Computed values

- FeZn2(001) slab (I4_1/amd), 21.8 Å film: HSEsol net spin moment 0.9 μB per atom
- Zr2Ni2Sn (P42/mnm), (100) surface, 7.0 Å film: r2SCAN+rVV10 WF 3.8 eV
- YHfN2(11-20) slab (R-3m), 4.9 Å film: HSE06 hybrid DFT computed energy gap 0.0 eV
- SiC2N4 (Pn-3m), Be substituting for C, 1 in 16: DFT-LDA computed largest spacing between adjacent energy levels near the Fermi level 3.564 eV, computed energy separation between the highest filled and lowest empty states 0.546 eV
- MgFe4Rh5(110) slab (P4/mmm), 8.4 Å film: HSE06 hybrid DFT density of states within about 0.2 eV of the Fermi energy 0.273 states/eV per atom, electron spin polarization in an energy window around EF -38.14 %, largest single-site spin moment (m_max) 3.658 Bohr magnetons
- W3Ag (Pm-3m), chromium dopant on a tungsten site, 1 in 24: HSE06 hybrid DFT density of states within about 0.4 eV of the Fermi energy 0.449 states/eV per atom
- TiTaNb2N4(110) slab (P4mm), 8.6 Å film: PET-OMat-S (machine-learned potential) γ_surf 1.0 J/m2
- vanadium oxydibromide (Immm), two-dimensional crystal, 1 layer: r2SCAN+D3(BJ) largest single-site spin moment (m_max) 0.907 Bohr magnetons
- La3W2N6 (I4/mmm): r2SCAN+SOC density of states within about 0.4 eV of the Fermi energy 0.342 states/eV per atom
- Al2YBiO6 (Cm): r2SCAN meta-GGA directionally averaged hole effective mass (harmonic mean) 1.394 m_e
- CaPd2Ag4 (I4/mmm), neutral Ag interstitial, 28-atom cell, from the pure elements: GGA-PBEsol formation energy 2.7 eV
- Sn3SbBi3 (P-1): GGA-PBEsol heat of formation 0.0 eV per atom
- UFe5Si3 (P4/mmm): GGA-PBEsol (remark: doubtful) a-axis length 3.869 angstrom, unit-cell parameter c 7.464 angstrom
- Rb4Hg2O (C2/m), (110) surface, 12.4 Å film: GGA-PBEsol WF 1.9 eV
- SbTe5 (P2/m), neutral Te vacancy (next to 6 Te), 48-atom cell: r2SCAN meta-GGA mean outward displacement of first-shell atoms from the defect site -0.066 angstrom, max. displacement of host atoms 0.265 angstrom
- SnSiO3 (R-3), neutral tin vacancy, 30-atom cell, from the pure elements: MACE-MPA-0 (machine-learned potential) formation energy 4.0 eV
- W6Ag (R-3): mTASK density of states within about 0.2 eV of the Fermi energy 0.475 states/eV per atom
- monoclinic gallium(III) sulfide, antimony dopant on a gallium site (site 1 of 2), 1 in 24: GAM (remark: doubtful: it includes the strain energy of another functional's geometry) substitutional energy 2.0 eV
- barium monosilicide(010) slab (Pnma), 6.1 Å film: HSE06 hybrid DFT density of states within about 0.2 eV of the Fermi energy 0.820 states/eV per atom
- YNiIn (P-62m): r2SCAN meta-GGA heat of formation -0.6 eV per atom
- CdHg2Se3 (Cc): r2SCAN meta-GGA heat of formation -0.4 eV per atom
- NbSi2C3 (Cm), B substituting for C (next to 2 Nb and 2 Si), 1 in 15: HSE06 hybrid DFT density of states within about 0.4 eV of the Fermi energy 0.212 states/eV per atom
- NbW4Si10 (I4/mmm), arsenic dopant on a silicon site (site 3 of 5), 10% As: BEEF-vdW density of states within about 0.4 eV of the Fermi energy 0.241 states/eV per atom
- Ga4Al6P5Sb5 (P1), neutral Sb vacancy (site 3 of 5), 40-atom cell: HSE06 hybrid DFT (remark: doubtful) computed largest spacing between adjacent energy levels near the Fermi level 0.392 eV, net spin magnetisation per cell 0.999 Bohr magnetons